Calculated properties

r2SCAN+rVV10 predicts that holmium sesquiselenide in Fddd has a number of 5d electrons per holmium atom in filled states of 1.8, a number of 4p electrons per selenium atom in filled states of 4.6 and a band center ε_4p − E_VBM of occupied Se states of -1.90 eV.